First-principles data

Task: estimate the r2SCAN+rVV10 result for the reaction O-H* + HfCl4 → O-HfCl3* + HCl at a full inhibitor layer of butanethiol (bound by BuSH + OH* → C4H9S* + H2O; 3.8 per nm²), less one molecule per cell, on monoclinic HfO2(-111) hydroxylated to 2.3 OH/nm² at terminal sites and 2.3 OH/nm² at bridging sites (1.31 nm² cell) (remark: not checked against measurements; from a constrained structure, not a true saddle).
Answer: transition-state energy referenced to the reactants at infinite separation -1.35 eV, reaction barrier from the adsorbed state 0.70 eV and inhibitor-induced shift in transition-state energy (inhibited minus uninhibited surface, each at its best site) 1.13 eV

Task: estimate the rev-vdW-DF2//r2SCAN+rVV10 result for the reaction RuCp2 → C10H9Ru* + H* (by C-H scission, and then H2O leaves to the gas, taking the surface's OH with it; RuCp2 = bis(cyclopentadienyl)ruthenium) on amorphous MoO3 with 4.1 OH/nm² (model of the native oxide on Mo) (1.46 nm² cell) (remark: r2SCAN+rVV10 missed its lab check on barriers; a lower path may exist; a spin crossing wasn't calculated; a structure isn't fully relaxed; from a constrained structure, not a true saddle; its electronic state is in doubt; one patch of a glass that a learned potential made; the path was followed in a higher electronic state).
Answer: transition-state energy referenced to the reactants at infinite separation 0.54 eV

Task: estimate the r2SCAN+rVV10 result for the reaction O-H* + Ru(EtCp)2 → O-Ru(EtCp)* + EtCpH (Ru(EtCp)2 = bis(ethylcyclopentadienyl)ruthenium) at a full inhibitor layer of benzoic acid (bound by PhCOOH + OH* → C7H5O2* + H2O; 3.4 per nm²), less one molecule per cell, on a-SiO2 with a surface OH coverage of 4.1 per nm² (1.45 nm² cell) (remark: not checked against measurements; one patch of a glass that a learned potential made; the slab has a lower form).
Answer: transition-state energy referenced to the reactants at infinite separation 2.42 eV, reaction barrier from the adsorbed state 3.67 eV, reaction energy from the separated reactants to the adsorbed products 1.78 eV and ΔE_r for non-interacting reactants going to non-interacting products 2.42 eV

Task: estimate the rev-vdW-DF2//r2SCAN+rVV10 result for the reaction Ru(tmm)(CO)3 → Ru(tmm)(CO)2* + CO* (Ru(tmm)(CO)3 = tricarbonyl(trimethylenemethane)ruthenium) at a full inhibitor layer of (dimethylamino)dimethyl(octyl)silane (bound by SiMe2(nOct)(NMe2) → SiC12H28N* + ½ H2; 1.9 per nm²) on Ru (0001), bare (1.57 nm² cell) (remark: not checked against measurements; the top may be a constrained point on the way into the layer).
Answer: transition-state energy referenced to the reactants at infinite separation -0.16 eV and inhibitor-induced shift in transition-state energy (inhibited minus uninhibited surface, each at its best site) 3.18 eV

Q: What does optB88-vdW//r2SCAN+rVV10 give for the reaction Mo(PhEt)2 → C16H19Mo* + H* (by C-H scission, with the H going to the surface's N; Mo(PhEt)2 = bis(ethylbenzene)molybdenum) on clean distorted cubic-phase TaN(100) (1.54 nm² cell) (remark: r2SCAN+rVV10 missed its lab check on barriers; a higher saddle may lie on the way; a structure isn't fully relaxed; its electronic state is in doubt; the ideal slab's distortion is peculiar to this cell)?
A: The transition-state energy referenced to the reactants at infinite separation is -0.76 eV.

Q: What does RPBE//r2SCAN+rVV10 give for the reaction Co(iPr-amd)2 → C16H33CoN4* + H* (by C-H scission, with the H going to the surface's N; Co(iPr-amd)2 = bis(N,N'-diisopropylacetamidinato)cobalt) on clean TiN(100) surface (1.78 nm² cell) (remark: r2SCAN+rVV10 missed its lab check on barriers)?
A: The transition-state energy referenced to the reactants at infinite separation is 2.65 eV.

Task: estimate the optB88-vdW//r2SCAN+rVV10 result for the reaction [C4H9S]* + Ta(NMe2)5 → NMe2* + [C4H9S]Ta(NMe2)4 (Ta(NMe2)5 = pentakis(dimethylamido)tantalum) at a full inhibitor layer of butanethiol (bound by BuSH → C4H9S* + ½ H2; 6.1 per nm²) on W (110), bare (1.48 nm² cell) (remark: not checked against measurements; a surface atom is drawn up, over an unknown barrier; an inhibitor lifts off the surface, over an unknown barrier; from a constrained structure, not a true saddle).
Answer: transition-state energy referenced to the reactants at infinite separation 9.39 eV and reaction barrier from the adsorbed state 10.13 eV

Task: estimate the HSE06-D3(BJ)//r2SCAN+rVV10 result for the reaction O-H* + Ru(EtCp)2 → O-Ru(EtCp)* + EtCpH (Ru(EtCp)2 = bis(ethylcyclopentadienyl)ruthenium) at a full inhibitor layer of aniline (bound by aniline + OH* → C6H6N* + H2O; 4.3 per nm²) on a-InGaZnO4 with a surface OH coverage of 6.9 per nm² (1.16 nm² cell) (remark: not checked against measurements; a higher saddle may lie on the way; one patch of a glass that a learned potential made; the slab has a lower form).
Answer: transition-state energy referenced to the reactants at infinite separation 3.45 eV, reaction barrier from the adsorbed state 4.26 eV and inhibitor-induced shift in transition-state energy (inhibited minus uninhibited surface, each at its best site) 2.73 eV

Task: estimate the rev-vdW-DF2//r2SCAN+rVV10 result for the reaction O-H* + Hf(NMe2)4 → O-Hf(NMe2)3* + HNMe2 (Hf(NMe2)4 = tetrakis(dimethylamido)hafnium) at a full inhibitor layer of 3-hexyne (bound by hexyne + H* → C6H11*; 2.8 per nm²) on (0001) surface of wurtzite CoO bearing 5.7 bridging OH groups per square nanometre, representing cobalt native oxide (1.40 nm² cell) (remark: not checked against measurements; from a constrained structure, not a true saddle; this method nearly closes the oxide's gap).
Answer: transition-state energy referenced to the reactants at infinite separation 3.60 eV and reaction barrier from the adsorbed state 4.09 eV

Q: What does optB88-vdW//r2SCAN+rVV10 give for the reaction O-H* + Mo(PhEt)2 → O-Mo(PhEt)(PhEt·H)* (Mo(PhEt)2 = bis(ethylbenzene)molybdenum) on 4H-SiC(0001) surface with one OH group bonded to each topmost Si (0.98 nm² cell) (remark: r2SCAN+rVV10 missed its lab check on barriers; a lower path may exist; crowded by its periodic images; on the hexagonally stacked one of this polytype's two terraces)?
A: The transition-state energy referenced to the reactants at infinite separation is 1.17 eV.

Q: What does r2SCAN+rVV10 give for the reaction MoO2Cl2 → MoO2Cl* + Cl* at a full inhibitor layer of butanethiol (bound by BuSH → C4H9S* + H*; 4.4 per nm²), less one molecule per cell, on bare Pnma-NiSi(010) (b < a, c) (1.13 nm² cell) (remark: not checked against measurements; from a constrained structure, not a true saddle; the reference layer relaxed to a lower form; the slab has a lower form; the top may be a constrained point on the way into the layer)?
A: The transition-state energy referenced to the reactants at infinite separation is -0.52 eV and the inhibitor-induced shift in transition-state energy (inhibited minus uninhibited surface, each at its best site) is 1.79 eV.

Task: estimate the rev-vdW-DF2//r2SCAN+rVV10 result for the reaction [C4H9O3P]H* + MoCl5 → [C4H9O3P]MoCl4* + HCl at a full inhibitor layer of butylphosphonic acid (bound by BuPO3H2 → PC4H10O3* + ½ H2; 5.4 per nm²), less one molecule per cell, on bare Co(0001) (1.47 nm² cell) (remark: not checked against measurements; the top may be a constrained point on the way into the layer).
Answer: transition-state energy referenced to the reactants at infinite separation 0.40 eV

Q: What does rev-vdW-DF2//r2SCAN+rVV10 give for the reaction TiI4 → TiI3* + I* at a full inhibitor layer of butanethiol (bound by BuSH → C4H9S* + ½ H2; 6.1 per nm²), less one molecule per cell, on Cu (111), bare (1.48 nm² cell) (remark: not checked against measurements; an inhibitor lifts off the surface, over an unknown barrier; from a constrained structure, not a true saddle; includes a rearrangement of the surface; other bonds change too; the inhibitors move aside, over an unknown barrier; the top may be a constrained point on the way into the layer)?
A: The transition-state energy referenced to the reactants at infinite separation is 1.33 eV and the inhibitor-induced shift in transition-state energy (inhibited minus uninhibited surface, each at its best site) is 3.41 eV.

Q: What does rev-vdW-DF2//r2SCAN+rVV10 give for the reaction O-H* + Ru(EtCp)2 → O-Ru(EtCp)* + EtCpH (Ru(EtCp)2 = bis(ethylcyclopentadienyl)ruthenium) at a full inhibitor layer of aniline (bound by aniline + OH* → C6H6N* + H2O; 3.8 per nm²), less one molecule per cell, on amorphous RuO2 film on Ru(0001) bearing 3.8 OH/nm² (model of the native oxide on Ru) (1.57 nm² cell) (remark: not checked against measurements; its electronic state is in doubt; one patch of a glass that a learned potential made)?
A: The transition-state energy referenced to the reactants at infinite separation is 1.21 eV, the reaction barrier from the adsorbed state is 2.33 eV, the inhibitor-induced shift in transition-state energy (inhibited minus uninhibited surface, each at its best site) is 0.75 eV, the reaction energy from the separated reactants to the adsorbed products is 0.84 eV and the ΔE_r for non-interacting reactants going to non-interacting products is 1.20 eV.

Q: What does rev-vdW-DF2//r2SCAN+rVV10 give for the reaction Ru(EtCp)2 → C14H17Ru* + H* (by C-H scission, with the H going to the surface's N; Ru(EtCp)2 = bis(ethylcyclopentadienyl)ruthenium) on bare W2N(001) isostructural with tetragonal β-Mo2N (1.46 nm² cell) (remark: r2SCAN+rVV10 missed its lab check on barriers; crowded by its periodic images; its electronic state is in doubt; the slab has a lower form)?
A: The transition-state energy referenced to the reactants at infinite separation is -1.78 eV.

Q: What does r2SCAN+rVV10 give for the reaction N-H* + APTES → N-Si(OEt)2(C3H8N)* + EtOH (APTES = (3-aminopropyl)triethoxysilane) on a-Si3N4 surface bearing 4.3 NH2 groups and 4.3 NH groups per nm² (1.16 nm² cell) (remark: this method missed its lab check on barriers; a higher saddle may lie on the way; an unconfirmed saddle; its edge-sharing tetrahedra may be unusually reactive; one patch of a glass that a learned potential made; the slab has a lower form)?
A: The transition-state energy referenced to the reactants at infinite separation is 0.21 eV.